| Crystal | Space group | Case | Theory | Remark | Result |
|---|---|---|---|---|---|
| ordered Hf₀.₅Zr₀.₅STe | No. 164 | - | DFT-HSE06 | - | N(E) within ~0.2 eV of EF 0.224 states/eV per atom |
| CdZn₂S₃ | No. 157 | - | PET-OMat-S (machine-learned potential) | - | ΔHf -0.7 eV per atom |
| V₆WO₁₂ | No. 148 | constrained to the In₆WO₁₂ lattice | PBEsol+DMFT | - | maximum long-time d-shell magnetic moment in the paramagnetic phase 1.985 μB; maximum equal-time d-shell moment 2.158 μB |
| ordered Mg₀.₄Cd₀.₂Zn₀.₄Te | No. 119 | - | DFT-PBEsol | - | static dielectric constant 10 |
| Hf2MoPt | P4/mmm | - | DFT-r2SCAN | - | N(E) within ~0.4 eV of EF 0.614 states/eV per atom |
| Li₂ScO₆Cl | No. 148 | - | MACE-MPA-0 (machine-learned potential) | - | ΔHf -1.2 eV per atom |
| VPb₂Cl₆ | No. 12 | - | DFT-HSE06 | - | net spin moment 0.3 Bohr magnetons per atom |
| V₆N | No. 162 | - | DFT-HSE06 | - | theoretical VBM–CBM gap 0.0 eV |
| Cs3F2Cl | P-3m1 | - | MS1 | - | me* 0.45 m₀ |
| Mo₂Ru₃Al | No. 65 | - | DFT-HSE06 | - | ΔHf -0.2 eV per atom |
| ordered Mg₀.₂₅Cd₀.₇₅PtIn | No. 215 | - | DFT-PBEsol | - | ΔHf -0.4 eV per atom |
| HfTiZnCu | No. 99 | - | DFT-PBEsol | - | bulk modulus 129 GPa |
| Ag₃VS₃Se | No. 160 | - | LDA+U | - | atomic volume 25 Å³/atom |
| CaCdSe₂ | No. 166 | - | DFT-r2SCAN | - | me* 0.17 m₀ |
| ordered TaSi₀.₇₅Ge₀.₂₅ | No. 12 | - | OFR2 | doubtful: it includes the strain energy of another functional's geometry | ΔHf -0.2 eV per atom |
| K₂GeClBr₃ | No. 71 | - | BEEF-vdW | - | ΔHf -1.5 eV per atom |